Calculated properties

Task: estimate the HSE06 result for the Hf–vacancy complex (Hf_In–V_Ga) in monoclinic InGaZnO4 (P2/m) (with an ordered cation distribution, In sublattice site surrounded by 6 O at 2.19 Å on average, net spin moment 1 μB when the charge is -1 and 0 μB when it is -2) (remark: the carrier changes its orbital on the way; such barriers missed their lab check, and real ones can be far lower).
Answer: classical barrier for electron capture at charge state -1 (configuration-coordinate diagram) 0.02 eV, Marcus electron-capture barrier, q = -1 0.06 eV and Marcus-theory energy barrier to hole capture, initial charge -2 0.02 eV

Task: estimate the HSE06 result for Sc incorporated on the Al sublattice (Sc_Al) in α-Al2O3 (R-3c) (charge -1, spin 1/2, about C1 symmetry, nucleus: O with 3 Al at 1.81 to 1.95 Å and 1 Sc at 2.19 Å, 2.19 Å from the atom with the most spin, the highest in isotropic coupling's size of 3 such).
Answer: net p-electron spin within the atom's projector augmented-wave sphere 0.003 electrons

Task: estimate the RPBE on r2SCAN geometries result for Na incorporated on the Al sublattice (Na_Al) in cubic AuAl2 (Fm-3m) (chemical potentials bounded by the elemental phases or spontaneous vacancy formation, competing compounds not considered) (remark: not checked against measurements).
Answer: dissolution energy of Na from bulk Na (Au-rich) 0.50 eV and dissolution energy of Na from bulk Na (Al-rich) 1.13 eV

Task: estimate the HSE06 on r2SCAN geometries result for an In atom (bonded to 4 O; to 5 O without the defect; 2.61 Å from the defect) at an O vacancy (charge 0; the missing O was bonded to 2 In and 1 Ga; nearest metals In at 1.7 Å, Ga at 1.8 Å, In at 2.6 Å, Zn at 3.7 Å and Ga at 3.8 Å) in amorphous 10:1:1 indium-gallium-zinc oxide (remark: such values missed their lab check, which had only other elements; a learned potential made the glass).
Answer: C_Q (e²qQ/h) of ¹¹⁵In -329 MHz

Q: What does PBEsol on HSE06 geometries give for the Bi–C complex (Bi_Si–C_Si) in diamond cubic Si (charge 0, spin 1/2, about C3v symmetry, nucleus: Bi with 1 C at 2.60 Å and 3 Si at 2.65 Å, part of the defect, 2.6 Å from the atom with the most spin)?
A: The ∫(ρ↑ − ρ↓) dV over the atom's Voronoi cell is 0.078 electrons.

Q: What does ωB97M-V//ωB97X-D3(BJ) give for the gas-phase formation of Al(CH3)(NH2)2 and CH4 from Al(CH3)2(NH2) and NH3 by protonolysis?
A: The Eckart tunneling coefficient of the highest-lying transition state at 100 °C is 5, the Eckart tunneling coefficient of the highest-lying transition state at 200 °C is 2.6, the Eckart tunneling coefficient of the highest-lying transition state at 300 °C is 1.9 and the Eckart tunneling coefficient of the highest-lying transition state at 400 °C is 1.6.

Task: estimate the r2SCAN result for P-4m2 GaAlAs2 doped with 1.4×10²¹ cm⁻³ Be (12.5% of the Al sites) (ordered alloy, periodic dopants in charge state q = 0, undoped lattice parameters from r2SCAN, w/o SOC) (remark: not checked against measurements).
Answer: hole Fermi energy (E_v − E_F) with the acceptors replaced by host atoms and their holes compensated by jellium 0.285 eV

Task: estimate the r2SCAN result for an In atom (bonded to 5 O at 2.05 to 2.28 Å) in amorphous 1:2:1 indium-gallium-zinc oxide (quenched structure 5, no defects) (remark: such values missed their lab check, which had only other elements; a learned potential made the glass).
Answer: C_Q (e²qQ/h) of ¹¹⁵In 94 MHz and EFG tensor asymmetry 0.73

Q: What does PBEsol on HSE06 geometries give for the Lu–Ti complex (Lu_Hf–Ti_Hf) in monoclinic HfO2 (P2_1/c) (charge +2, spin 3/2, about C1 symmetry, nucleus: Hf with 7 O at 2.03 to 2.29 Å, 2.29 Å from the atom with the most spin)?
A: The ∫(ρ↑ − ρ↓) dV over the atom's Voronoi cell is -0.016 electrons.

Task: estimate the LDA result for Pb-doped Sr4Ti3O10 (Ruddlesden-Popper phase, 1 Sr replaced per 2 formula units) (σ = 0, P1, ideal-RP-cell axes, a ≤ b) (remark: not checked against measurements).
Answer: lattice parameter a 3.849 Å, length of lattice vector b 3.857 Å, lattice parameter c 27.850 Å, cell volume divided by the number of formula units 206.74 Å^3, average bond angle at the anions bridging octahedra 173.8 deg and largest departure of a unit-cell angle from 90° 0.5 deg

Task: estimate the rev-vdW-DF2 result for O2 on ruthenium(10-15) with a Me-amd precoverage of 2.4 per nm² (1.69 nm² cell, Me-amd: N,N'-dimethylacetamidinate) (remark: an adsorbed state may be short-lived; it may split as it lands).
Answer: d(O_ads–Ru_surf), shortest 1.93 Å and intramolecular O–O bond length of the adsorbed species 1.46 Å

Task: estimate the r2SCAN result for an O atom (bonded to 1 In and 3 Zn; 3.17 Å from the defect) at an O vacancy (charge 0; the missing O was bonded to 1 In, 1 Ga and 1 Zn; nearest metals Ga at 1.7 Å, Zn at 1.9 Å, In at 2.4 Å, Zn at 3.0 Å and Zn at 3.5 Å) in amorphous 4:2:3 indium-gallium-zinc oxide (remark: not checked against measurements; a learned potential made the glass; with the core hole its sign may differ).
Answer: O 1s XPS binding energy shift (initial-state approximation) referenced to the mean of all O sites in the defect-free film -0.28 eV and ΔE_B(O 1s, initial state) with respect to the same site in the defect-free cell 0.00 eV

Task: estimate the rev-vdW-DF2 result for the reaction ZrHF3* → ZrF3* + H* on Al-terminated D023-ZrAl3(110) (remark: this method missed its lab check).
Answer: E_TS − E_IS, with the adsorbed reactant as initial state 0.74 eV

Q: What does optB88-vdW//rev-vdW-DF2 give for the surface dissociation step O2(ad) → 2 O(ad) on rhodium(111) with a pre-existing phosphorus coverage of 6.0 atoms per nm² (surface cell area 1.01 nm²) (remark: the same calculation in rev-vdW-DF2 missed its lab check on clean surfaces' barriers; no saddle, as the path falls straight to the products; a reactant or product has no intact minimum)?
A: The highest energy on the proposed pathway, referenced to products adsorbed on separate slabs is 3.70 eV and the maximum energy along the proposed reaction path, relative to the gas-phase reactant is -1.21 eV.

Task: estimate the r2SCAN result for substitutionally Sn-doped MgZnO2 (Pmc21, 12.5% of Mg sites, 2.6×10²¹ cm⁻³) (ordered alloy, periodic dopants in charge state q = 0, undoped lattice parameters from r2SCAN, w/o SOC) (remark: not checked against measurements; the host is distorted throughout the cell).
Answer: calculated energy gap between the highest occupied and lowest unoccupied bands of the doped cell on the k-point mesh 2.129 eV

Task: estimate the rev-vdW-DF2 result for the reaction 2 Ni(CH2CHCH2)Cp(g) + 17/2 [AlH(CH3)2]2(g) → Ni2Al3(s) + 2 Al(CH2CHCH2)(CH3)2(g) + 2 AlCp(g) + 10 Al(CH3)3(g) + 17/2 H2(g) (remark: this method missed its lab check, putting depositions too far uphill).
Answer: E_elec(products) − E_elec(reactants) 2.71 eV, ΔG at 200 °C with each gas at 1 bar -6.02 eV, ΔG at 300 °C with each gas at 1 bar -7.69 eV and ΔG at 400 °C with each gas at 1 bar -9.36 eV

Q: What does HSE06 give for V_O near the a-La2O3/a-SiO2 interface (a-La2O3 side, 4.0 Å from interface 2, site with 4 La nearest neighbors) (remark: one site in one model; the defect moves or rebonds away from this site)?
A: The integrated spin density in charge state +2 is 0.00 Bohr magnetons and the closest La–La distance across the vacancy at charge +2 is 3.73 Å.

Task: estimate the r2SCAN result for Ge on an interstitial site at the 90° Lomer dislocation in cubic Ge (Fd-3m) (Burgers vector 1/2⟨110⟩, line along ⟨110⟩, glide plane (001), core structure: 5/7 ring, one defect per 16.1 Å of line) (remark: the crystal between the cell's cores is strongly sheared).
Answer: core-centre distance of the minimum-energy site, charge 0 1.0 Å and excess Voronoi volume of its most stable site in the clean dislocation core, for charge state 0 9.9 %

Task: estimate the HISS result for fluorine incorporated in place of oxygen in the amorphous Ga2O3 network (3-fold O site, pre-defect bonds to Ga of 1.82/1.84/1.89 Å) (remark: a learned potential made the glass; not checked against measurements; one site in one model).
Answer: Fermi level, counted upwards from the conduction band minimum, at which the ion takes two electrons and parts into a neutral O vacancy and a distant ion (charge +1) -0.41 eV

Q: What does r2SCAN give for cubic Pd (Fm-3m) (stretched along [100], otherwise unconstrained) (remark: a lower, probably false magnetic state was set aside; past the first instability in r2SCAN)?
A: The deformation energy ΔE at 37.5% strain in tension is 480.3 meV/atom, the deformation energy ΔE at 40% strain in tension is 529.5 meV/atom, the deformation energy ΔE at 42.5% strain in tension is 578.5 meV/atom and the deformation energy ΔE at 45% strain in tension is 626.8 meV/atom.

Task: estimate the RPBE result for a Sb adatom on Re(0001) (remark: the same calculation in r2SCAN+rVV10 missed its lab check on barriers).
Answer: lowest-barrier direction's hop activation energy 0.118 eV

Task: estimate the PBE0-D3(BJ) on r2SCAN+rVV10 geometries result for the reaction Si-O + NH3 → Si-NH2 + H-O of one molecule with one Si-O bond in non-crystalline Hf2Si2O5N2 (single Si–O bond (1.61 Å) selected for a low-lying transition state, with the Si under attack coordinated by 3 O + 1 N and the leaving O coordinated by 1 Si + 1 Hf, angle to the bond 166°) (remark: the same calculation in r2SCAN+rVV10 missed its lab check on reaction energies; a learned potential made the glass; other bonds change too; the search is unsure in glasses with a metal; the attacked bond doesn't fully break).
Answer: energy of the product minus that of the free molecule plus the empty glass 0.31 eV

Q: What does r2SCAN+rVV10 give for a single Ag adatom on bare CoSi2(111), ending in a Si-Co-Si trilayer (remark: this method missed its lab check on barriers)?
A: The lowest-barrier direction's hop activation energy is 0.476 eV.

Q: What does G0W0@ωB97X-D3(BJ)//ωB97X-D3(BJ) give for gaseous GeH2(OH2) (name: aquadihydridogermanium) (remark: not checked against measurements)?
A: The vertical ionization energy from occupied level 6 (counted from the HOMO, degenerate levels as one) is 20.5 eV and the vertical ionization energy from occupied level 7 (counted from the HOMO, degenerate levels as one) is 34.1 eV.